Calculated properties

HISS gives H interstitial in amorphous In-Ga-Zn-O (In:Ga:Zn = 1:3:6) (EF at CBM, ½H2 as reference state, 154-atom structure no. 7) (remark: a learned potential made the glass; not checked against measurements; includes a lasting rearrangement of the glass) a formation energy at the most stable site (charge -1, as a hydroxyl beside two trapped electrons) of -0.29 eV.
PBE0-D3(BJ) predicts that the gas-phase reaction Mo(vtms)(CO)5 → Mo(CO)5 + SiMe3(vinyl) (vtms: vinyltrimethylsilane) has a shortest Mo-C distance to the leaving ligand in the reactant of 2.434 Å, a longest Mo-C distance to the leaving ligand in the reactant of 2.466 Å, a total Wiberg-Mayer bond order to the leaving ligand of 0.55, a Bader charge on the leaving ligand in the reactant of -0.05 e and an electronic dissociation energy to unrelaxed fragments of 160 kJ/mol.
transition-state theory on ωB97M-V//r2SCAN+rVV10 predicts that the reaction O-H* + SiH3Cl → O-SiH2Cl* + H2 on amorphous Al2O3 film surface with an areal OH density of 7.2/nm² (surface cell area 1.11 nm², p = 10 Pa) (remark: r2SCAN+rVV10 missed its lab check on sticking probabilities; a higher saddle may lie on the way; includes a surface proton's move; one patch of a glass that a learned potential made; other bonds change too; the slab has a lower form; with estimated vibrations) has a log10 of the rate constant of the reaction from the adsorbed state in s⁻¹ (250 °C) of 0.8.
HSE predicts that a single tungsten vacancy in a freestanding 2H-WSe2 monolayer at a biaxial tensile strain of 4% has a most stable charge with Fermi level in mid gap of 0.00 e, a highest stable charge of 0.00 e and a lowest stable charge of -1 e.
r²SCAN predicts that a freestanding [100]-oriented nanowire, 0.64 nm in diameter, of rhodium (Rh) [Fm-3m] (9 atoms per unit cell) (remark: magnetic here, unlike the bulk, perhaps spuriously) has a mean change in bond length on relaxing from the ideal cut of -2.1 % and a largest distance between nuclei across the wire of 5.1 Å.
RPBE//rev-vdW-DF2 predicts that the reaction HCl* + O* → OH* + Cl* on Ru/Si-terminated CsCl-type RuSi(110) has an activation barrier from the separately adsorbed reactants of 0.09 eV.
ωB97X-D3(BJ) predicts that gaseous Ru(cod)(CO)3⁺ (doublet, cation of: tricarbonyl(1,5-cyclooctadiene)ruthenium) has a zero-point energy of 5.744 eV.
r2SCAN on HSE06 geometries predicts that hydrogen at an interstitial site complexed with hydrogen at an interstitial site in ferroelectric orthorhombic hafnium oxide (charge +1, spin 1/2, about C1 symmetry, nucleus: Hf with 7 O at 2.13 to 2.21 Å and 1 H at 2.45 Å, 2.59 Å from the atom with the most spin) (remark: hardly checked against measurements for such a metal; this charge is never the stable one; the electron may be partly the host's own; the orbital term is left out, and may be large; the isotropic part lacks core polarization) has an isotropic ¹⁷⁷Hf hyperfine coupling a of -5.22 MHz and an axial ¹⁷⁷Hf hyperfine coupling b (A∥ = a + 2b) of 9.42 MHz.
r²SCAN predicts that an H atom (neighbours In at 1.78 Å (which has 4 O), In at 2.29 Å (5 O); nearest O at 2.52 and 2.97 Å) at an O vacancy holding one H (charge +1; as H on metal; the missing O was bonded to 2 In and 1 Ga; nearest metals In at 2.0 Å, In at 2.4 Å, Ga at 2.4 Å, Ga at 3.2 Å and Zn at 3.5 Å) in In-Ga-Zn oxide (amorphous, 3:1:2 metal atomic ratio) (remark: such values missed their lab check, which had only other elements; a learned potential made the glass) has a quadrupole coupling C_Q of ²H of 0.060 MHz and a field-gradient asymmetry η of 0.08.
ωB97M-V/C-PCM//B3LYP-D4 with no outer waters predicts that the ligand exchange [TaO(OH)3(H2O)2] + C2H6O2 → [Ta(C2H4O2)(OH)3(H2O)] + 2 H2O in water (ligand, in any protonation state: ethylene glycol) (remark: not checked against measurements, and ωB97M-V/SMD's mean absolute error on binding constants is 8.1 log units) has a log10 of the equilibrium constant at 25 °C of 7.4.
transition-state theory on optB88-vdW//r2SCAN+rVV10 gives MoO2Br2 adsorbed on a full inhibitor layer of acetic acid (bound by AcOH → C2H3O* + O* + ½ H2; 3.9 per nm²) on bare Mo(110) (1.54 nm² cell) (remark: not checked against measurements; with estimated vibrations) a Arrhenius activation energy of molecular desorption (400 °C) of 1.79 eV, a log10 of the rate constant of molecular desorption in s⁻¹ (250 °C) of 0.9, a log10 of the rate constant of molecular desorption in s⁻¹ (400 °C) of 4.8 and a log10 of the rate constant of molecular desorption in s⁻¹ (550 °C) of 7.2.
PW6B95-D3(BJ)//ωB97X-D3(BJ) gives the ligand redistribution MoO2Br2(g) + SiH(CH3)3(g) → MoH(O)2Br(g) + SiBr(CH3)3(g) (remark: not checked against measurements) an activation enthalpy at 298 K (from separated reactants, singlet path) of 74.1 kJ/mol.
transition-state theory on ωB97M(2)//PBE0-D3(BJ) predicts that the gas-phase reaction In(iPr-amd)3 + H2O → In(OH)(iPr-amd)2 + HiPr-amd (iPr-amd: N,N'-diisopropylacetamidinato) (remark: not checked against measurements; the saddle lies below the separated products; the barrier from the reactants' complex may be much higher) has a log10 of the rate per molecule in s⁻¹ under 100 Pa of the co-reactant (200 °C) of 0.1, a log10 of the rate per molecule in s⁻¹ under 100 Pa of the co-reactant (300 °C) of 0.4 and a log10 of the rate per molecule in s⁻¹ under 100 Pa of the co-reactant (400 °C) of 0.6.
r2SCAN+rVV10 gives a free-standing (011) film of 8 cation layers cut from polar orthorhombic (Pca21) Hf0.5Zr0.5O2 (polar axis c, Hf and Zr in alternate planes, with 2 × (O replaced by 2 F) on each face per 37 Å² cell) (remark: not checked against measurements) a polar displacement in the film's middle as a share of the bulk's (along the bulk's direction) of 65 %, a polar displacement of the cations relative to the anions in the film's middle (in-plane magnitude) of 0.196 Å and a polar displacement of the cations relative to the anions in the film's middle (toward the positive face) of 0.069 Å.
one-shot HSE06 on r2SCAN+rVV10 orbitals and geometries gives an antipolar Pbca ZrO2 (201) slab in vacuum (5 cation layers) (indices based on a 10.1 × 5.3 × 5.1 Å unit cell, bare surfaces) (remark: not checked against measurements; it may have no barrier to the lower form; only metastable; the k-mesh can miss a band edge) an ionisation energy (face with the higher vacuum level) of 6.99 eV, an ionisation energy (face with the lower vacuum level) of 6.71 eV, an electron affinity (face with the higher vacuum level) of 2.15 eV, an electron affinity (face with the lower vacuum level) of 1.87 eV and a calculated band gap (counting any surface states) of 4.8 eV.
HISS gives Rh on Si's site in zinc-blende SiGe [F-43m] (an ordered alloy, net spin 0 μB at charge +1 and 1 μB at charge 0) (remark: the same atoms are lower as another defect) a mass-weighted displacement ΔQ between the charge states (+1/0) of 2.76 amu^½ Å and a largest displacement of an atom between the charge states (+1/0) of 0.13 Å.